Simulation summary

Q: What does HSE06 give for oxygen vacancy (V_O) in amorphous indium gallium zinc oxide with In:Ga:Zn = 3:2:1 (32 potential electron traps sampled, Fermi level at the conduction band bottom) (remark: a learned potential made the glass; not checked against measurements)?
A: The fraction of sites for which q = +2 is the stable charge state is 84 % and the fraction of sites for which q = 0 is the stable charge state is 16 %.

Q: What does HSE06 give for an O vacancy holding two H in amorphous InGaZnO4 (16 sampled sites that can trap electrons, Fermi level at the conduction band minimum) (remark: a learned potential made the glass; not checked against measurements)?
A: The fraction of sites for which q = +2 is the stable charge state is 100 %.

Task: estimate the HISS result for an O vacancy holding two H in amorphous In-Zn oxide (In:Zn = 1:3) (7 potential electron traps sampled, Fermi level at the conduction band bottom) (remark: a learned potential made the glass; not checked against measurements).
Answer: fraction of sites for which q = +2 is the stable charge state 100 %

Task: estimate the HSE06 result for an O vacancy holding two H in amorphous In-Ga-Zn oxide (In:Ga:Zn = 2:3:1) (8 potential electron traps sampled, Fermi level at the conduction band bottom) (remark: a learned potential made the glass; not checked against measurements).
Answer: fraction of sites for which q = +2 is the stable charge state 100 %

Task: estimate the DD-PBE0 result for an O vacancy holding two H in amorphous In-Ga-Zn oxide (In:Ga:Zn = 2:1:1) (8 potential electron traps sampled, Fermi level at the conduction band bottom) (remark: a learned potential made the glass; not checked against measurements).
Answer: fraction of sites for which q = +2 is the stable charge state 100 %

Task: estimate the HSE06 result for an O vacancy holding two H in amorphous In-Ga oxide (In:Ga = 2:1) (8 potential electron traps sampled, Fermi level at the conduction band bottom) (remark: a learned potential made the glass; not checked against measurements).
Answer: fraction of sites for which q = +2 is the stable charge state 100 %

Task: estimate the HSE06 (relaxed in HSE06) result for oxygen vacancy (V_O) in amorphous indium gallium zinc oxide with In:Ga:Zn = 3:1:1 (29 potential electron traps sampled, Fermi level at the conduction band bottom) (remark: a learned potential made the glass; not checked against measurements).
Answer: fraction of sites for which q = +2 is the stable charge state 83 % and fraction of sites for which q = 0 is the stable charge state 17 %

Q: What does HSE06 (relaxed in HSE06) give for an O vacancy holding two H in amorphous Ga-Zn oxide (Ga:Zn = 1:5) (7 sampled sites that can trap electrons, Fermi level at the conduction band minimum) (remark: a learned potential made the glass; not checked against measurements)?
A: The fraction of sites for which q = +2 is the stable charge state is 57 % and the fraction of sites for which q = 0 is the stable charge state is 43 %.

Q: What does HSE06 (relaxed in HSE06) give for an O vacancy holding two H in amorphous In-Ga-Zn oxide (In:Ga:Zn = 3:1:2) (7 sampled sites that can trap electrons, Fermi level at the conduction band minimum) (remark: a learned potential made the glass; not checked against measurements)?
A: The fraction of sites for which q = +2 is the stable charge state is 100 %.

Q: What does r2SCAN give for an O vacancy in amorphous In-Zn oxide (In:Zn = 5:1) (21 sampled sites that can trap electrons, Fermi level at the conduction band minimum) (remark: a learned potential made the glass; not checked against measurements)?
A: The fraction of sites for which q = +2 is the stable charge state is 90 % and the fraction of sites for which q = 0 is the stable charge state is 10 %.

Task: estimate the r2SCAN result for an O vacancy holding two H in amorphous Ga-Zn oxide (Ga:Zn = 5:1) (8 potential electron traps sampled, Fermi level at the conduction band bottom) (remark: a learned potential made the glass; not checked against measurements).
Answer: fraction of sites for which q = +2 is the stable charge state 75 % and fraction of sites for which q = 0 is the stable charge state 25 %